{"formula": "reaction Ru(hfac)* + O* → Ru* + CF3C(O)2CHC(CF3)O* on Ru(0001)", "case": "hfac: hexafluoroacetylacetonate", "xc": "rev-vdW-DF2", "remark": "this method missed its lab check; the saddle is only one stage's, and another may be higher; a lower path, on which other bonds change too, may exist; the barrier may be far too high, as the path may not begin at the reactant's lowest pose; DFT didn't follow the whole path", "activation barrier from reactants adsorbed at infinite separation [eV]": 2.36}
{"formula": "elementary step Al(CH3)3* + TiI4* → Al(CH3)3I* + TiI3* on Al-terminated Al3Ti(110)", "xc": "rev-vdW-DF2", "remark": "this method missed its lab check; close to its periodic image, so may depend on the cell's size; the path may rise further; a much lower path may exist; only an estimate, as no saddle converged", "activation barrier from reactants adsorbed at infinite separation [eV]": 1.88}
{"formula": "the reaction MoO2Cl2* + Si(CH3)3* → MoO2Cl* + SiCl(CH3)3* on Mo(110)", "xc": "optB88-vdW//rev-vdW-DF2", "remark": "the same calculation in rev-vdW-DF2 missed its lab check", "activation barrier from reactants adsorbed at infinite separation [eV]": 2.11}
{"formula": "the reaction CH2C(C)O* + O* → CHC(C)O* + OH* on Rh(211)", "xc": "r²SCAN+rVV10//rev-vdW-DF2", "remark": "the same calculation in rev-vdW-DF2 missed its lab check; the slab's lower magnetic state isn't used", "activation barrier from reactants adsorbed at infinite separation [eV]": 1.76}
{"formula": "*Ir(CH2CHCH2)(CO)3 + *O → *Ir(CH2CHCH2)(CO)2 + *CO2 on Ir(211)", "xc": "RPBE//rev-vdW-DF2", "remark": "a lower path, on which other bonds change too, may exist; the barrier may be far too high, as the path may not begin at the reactant's lowest pose; only an estimate, as no saddle converged", "activation barrier from reactants adsorbed at infinite separation [eV]": 1.74}
{"formula": "surface reaction N(CH3)2(ads) + H2O(ads) → HN(CH3)2(ads) + OH(ads) on W(110)", "xc": "rev-vdW-DF2", "remark": "this method missed its lab check", "activation barrier from reactants adsorbed at infinite separation [eV]": 0.42}
{"formula": "step NH2* + O* → NH* + OH* on RuAl(100) with Al termination", "xc": "r²SCAN+rVV10//rev-vdW-DF2", "remark": "the same calculation in rev-vdW-DF2 missed its lab check; a lower minimum lies just before the saddle", "activation barrier from reactants adsorbed at infinite separation [eV]": 0.55}
{"formula": "reaction Ti(N(CH3)2)3(Cp)* + H* → Ti(N(CH3)2)2(Cp)* + HN(CH3)2* on Si-terminated C54-TiSi2(111)", "xc": "RPBE//rev-vdW-DF2", "remark": "the saddle is only one stage's, and another may be higher; DFT didn't follow the whole path", "activation barrier from reactants adsorbed at infinite separation [eV]": 0.56}
{"formula": "step W(CH3)6* + H* → W(CH3)5* + CH4* on the Si-terminated (112) facet of the tetragonal phase of WSi2", "xc": "r²SCAN+rVV10//rev-vdW-DF2", "remark": "the same calculation in rev-vdW-DF2 missed its lab check", "activation barrier from reactants adsorbed at infinite separation [eV]": 1.07}
{"formula": "*MoNCl3 + *H → *MoNCl2 + *HCl over Mo/N-terminated β-phase Mo2N(001)", "xc": "RPBE//rev-vdW-DF2", "remark": "the program warned about an electronic state; only an estimate, as no saddle converged", "activation barrier from reactants adsorbed at infinite separation [eV]": 2.05}
{"formula": "elementary step cyclo[CH(O)CHCHCHCHCHCHCH]* + O* -> cyclo[C(O)CHCHCHCHCHCHCH]* + OH* on the Cu(111) surface", "xc": "rev-vdW-DF2", "remark": "this method missed its lab check", "activation barrier from reactants adsorbed at infinite separation [eV]": 0.98}